DFT results

formula, case, functional, remark, C_Q(¹¹⁵In) [MHz], η (EFG)
low-density amorphous InGaZnO₄ (5.53 g/cm³), "In atom (bonded to 6 O at 2.06 to 2.30 Å), no defects, quench #8", r²SCAN, "such values missed their lab check, which had only other elements; a learned potential made the glass", -204, 0.69
In₂O₃ in the amorphous phase, "In atom (bonded to 5 O; 3.94 Å from the defect) at an O vacancy (charge +2; the missing O was bonded to 3 In; nearest metals In at 2.5 Å, In at 2.9 Å, In at 3.2 Å, In at 3.6 Å and In at 3.8 Å)", r²SCAN, "such values missed their lab check, which had only other elements; a learned potential made the glass; includes a lasting rearrangement of the glass", 288, 0.88